{"formula": "NaLiBi2O4", "sg": "C2, #5", "xc": "DFT-r2SCAN", "magnetic moment [μB per atom]": 0.00}
{"formula": "BeIBr", "sg": "Cmc21, #36", "xc": "HSE06+D3", "magnetic moment [μB per atom]": 0.00}
{"formula": "CsAuS3", "sg": "P21/m, #11", "xc": "r²SCAN+rVV10", "magnetic moment [μB per atom]": 0.00}
{"formula": "MnFeAs", "sg": "P-62m, #189", "xc": "DFT-r2SCAN", "magnetic moment [μB per atom]": 1.60}
{"formula": "Gd4ZnAl", "sg": "Pmc21, #26", "xc": "DFT-PBE", "magnetic moment [μB per atom]": 0.00}
{"formula": "Mn6FeGaN2", "sg": "Fm-3m, #225", "xc": "DFT-r2SCAN", "magnetic moment [μB per atom]": 0.00}
{"formula": "YAuTe2", "sg": "P-3m1, #164", "xc": "r²SCAN+rVV10", "magnetic moment [μB per atom]": 0.00}
{"formula": "CsHf2Se6", "sg": "Immm, #71", "xc": "DFT-r2SCAN", "magnetic moment [μB per atom]": 0.00}
{"formula": "magnesium ferrite (MgFe2O4)", "sg": "R3m, #160", "xc": "DFT-r2SCAN", "magnetic moment [μB per atom]": 0.00, "measured": "MgFe2O4 (spinel, Fd-3m): saturation moment per atom = 0.157 μB (0 K)"}
{"formula": "LaSbTe", "sg": "P4/nmm, #129", "xc": "r²SCAN+rVV10", "magnetic moment [μB per atom]": 0.00}
{"formula": "TlBaBiSnTe5", "sg": "P3m1, #156", "xc": "r²SCAN+rVV10", "magnetic moment [μB per atom]": 0.00}
{"formula": "potassium scandium tungstate (KScW2O8)", "sg": "P-3m1, #164", "xc": "DFT-r2SCAN", "magnetic moment [μB per atom]": 0.00}
{"formula": "Ca2PoBr2", "sg": "R-3m, #166", "xc": "rev-vdW-DF2", "magnetic moment [μB per atom]": 0.00}
{"formula": "TaVF7", "sg": "Cmcm, #63", "xc": "r²SCAN+U", "magnetic moment [μB per atom]": 0.00}
{"formula": "CrIr3ZnGa", "sg": "P4/nmm, #129", "xc": "DFT-r2SCAN", "magnetic moment [μB per atom]": 0.00}
{"formula": "NaLaGe", "sg": "Pnma", "xc": "DFT-HSE06", "magnetic moment [μB per atom]": 0.00}
{"formula": "Co3NiN", "sg": "Pm-3m, #221", "xc": "DFT-PBE", "magnetic moment [μB per atom]": 1.03}
{"formula": "K2MnO3", "sg": "C2/c, #15", "xc": "r²SCAN+U", "magnetic moment [μB per atom]": 0.00}
{"formula": "KPdF3", "sg": "Pnma, #62", "xc": "DFT-r2SCAN", "magnetic moment [μB per atom]": 0.40}
{"formula": "RbLiSb2O6", "sg": "P-31m, #162", "xc": "DFT-r2SCAN", "magnetic moment [μB per atom]": 0.00}
{"formula": "ZrAl8C7", "sg": "R-3m", "xc": "DFT-r2SCAN", "magnetic moment [μB per atom]": 0.00}
{"formula": "CaScZrN3", "sg": "P3m1, #156", "xc": "DFT-r2SCAN", "magnetic moment [μB per atom]": 0.00}
{"formula": "Rb2Mn5Te6", "sg": "Cm, #8", "xc": "DFT-PBE", "magnetic moment [μB per atom]": 0.00}
{"formula": "chalcopyrite silver aluminum sulfide", "sg": "I-42d, #122", "xc": "DFT-r2SCAN", "magnetic moment [μB per atom]": 0.00}
{"formula": "LiAlCrVO7", "sg": "P1, #1", "xc": "r²SCAN+U", "remark": "the magnetic order is undecided", "magnetic moment [μB per atom]": 0.09}
{"formula": "TlAcSe2", "sg": "P63/mmc, #194", "xc": "r²SCANh", "magnetic moment [μB per atom]": 0.00}
{"formula": "CuFe3O6", "sg": "P21, #4", "xc": "DFT-r2SCAN", "magnetic moment [μB per atom]": 0.30}
{"formula": "AgBiHf2O6", "sg": "Pmc21", "xc": "DFT-r2SCAN", "magnetic moment [μB per atom]": 0.00}
{"formula": "Ba4Ta2O9", "sg": "P-3m1", "xc": "DFT-HSE06", "magnetic moment [μB per atom]": 0.00}
{"formula": "RbCo3O6", "sg": "C2/m, #12", "xc": "r²SCAN+U", "magnetic moment [μB per atom]": 0.00}
{"formula": "MnRhIrSi", "sg": "F-43m, #216", "xc": "DFT-r2SCAN", "magnetic moment [μB per atom]": 1.25}
{"formula": "YAP (yttrium orthoaluminate)", "xc": "r²SCANh", "magnetic moment [μB per atom]": 0.00}